Calculated properties

Hg2SiO4 [Fddd], neutral missing O atom, 28-atom host supercell, chemical potentials taken from the elemental phases by LDA (remark: doubtful: it includes the strain energy of another functional's geometry) → E_f 3.9 eV
ordered Sn0.5Si0.5HfO4 [Imm2] by PBEsol → atomic volume 11 Å^3/atom
FeCoNi [I4mm], (100) surface, 6.1 Å film by r²SCAN (remark: doubtful: it includes the strain energy of another functional's geometry) → surface formation energy 2.5 J/m^2
In4NP2As [R3m] by PET-OMat-S+D3(BJ) (machine-learned potential) → softest optical mode frequency at q = 0 (negative if unstable) 33.29 1/cm
YSi2NbO8 [I-4], F dopant on an O site (site 1 of 2), substitution level 1/16 by AM05 (remark: doubtful: it includes the strain energy of another functional's geometry) → substitution energy E_sub 0.3 eV
ilmenite-type zinc tin trioxide, Sb dopant on a Sn site, substitution level 1/8 by PET-OMat-S (machine-learned potential) → substitution energy E_sub 0.9 eV
NiRhAs [P4/nmm] by PBEsol → D(E) averaged from about 0.2 eV below to about 0.2 eV above EF 0.161 states/eV per atom
ordered In0.5Ga0.5As0.5Sb0.5 [R3m] by LDA → length of lattice vector a 4.262 angstrom, length of lattice vector c 21.13 angstrom, ρ 5.714 g cm⁻³, average distance from each atom to its closest neighbor 2.581 angstrom, shortest interatomic contact 2.554 angstrom
CdSc2S4 [I-4], Pb substituting for Sc (site 2 of 2), 1 in 10 by HSEsol → theoretical largest Eg near the Fermi energy 1.480 eV, theoretical E_LUMO − E_HOMO 0.761 eV, net μ_spin per cell 1 Bohr magnetons, maximum local spin moment 0.123 Bohr magnetons [measured: undoped CdSc2S4 (spinel, Fd-3m): optical gap 2.3 eV (optical absorption)]
CuBe3 [C2/m], (001) slab, film thickness 12.8 Å by PBEsol → E_vac − EF 4.6 eV
Au2ZnCd [P2/m] by AM05 → atomic volume 17 Å^3/atom
ordered GaAs0.6Sb0.4 [Cm], (010) slab, film thickness 6.3 Å by SCAN → IP 5.0 eV
VTiGe4 [F222], Nb dopant on a vanadium site, substitution level 1/6 by PBEsol → D(E) averaged from about 0.4 eV below to about 0.4 eV above EF 0.450 states/eV per atom
ordered Mg0.25Cd0.75, thin film exposing the (111) face, thickness ≈ 10 Å, In substituted for the outermost Cd by PBEsol+SOC (remark: doubtful) → D(E) averaged from about 0.2 eV below to about 0.2 eV above EF 0.360 states/eV per atom
ordered Hg0.5Mg0.5Se0.5Te0.5 [R3m] by PBEsol → theoretical largest Eg near the Fermi energy 0.226 eV, theoretical E_LUMO − E_HOMO 0.226 eV
ordered In0.25Ga0.75N [Cm], (010) slab, film thickness 6.5 Å by PET-OMAD-S+D3(BJ) (machine-learned potential) → surface formation energy 2.0 J/m^2
PtSeS [P21/c] by PBEsol → ρ 7.950 g cm⁻³, average distance from each atom to its closest neighbor 2.303 angstrom, length of lattice vector a 8.210 angstrom, cell parameter along the b axis 5.515 angstrom, length of lattice vector c 5.660 angstrom, β (conventional cell) 93.62 °
PtSn2S3Se3 [Cm], 2D sheet, number of layers: 1 by rVV10 (remark: doubtful) → IP 5.8 eV
MnZrO3 [R3c] by PBE (remark: not the ground state) → maximum local spin moment 4.429 Bohr magnetons
PtTiSi2 [Pmn21], (100) slab, film thickness 8.0 Å by PET-OMAD-S (machine-learned potential) → surface formation energy 1.4 J/m^2
AlCuSi2N4 [I-4] by PBE → length of lattice vector a 4.373 angstrom, length of lattice vector c 8.384 angstrom
thortveitite-type YPS, Bi dopant on a Si site, substitution level 1/6 by PBE → theoretical largest Eg near the Fermi energy 2.986 eV, theoretical E_LUMO − E_HOMO 0.563 eV
anti-ThCr2Si2-type BiLa2O2 by AM05 → D(E) averaged from about 0.4 eV below to about 0.4 eV above EF 0.170 states/eV per atom
ordered Sc0.5In0.5N [P2/m], neutral missing In atom (site 1 of 2), 24 atoms per supercell by LDA → net μ_spin per cell 1.021 Bohr magnetons, maximum local spin moment 0.282 Bohr magnetons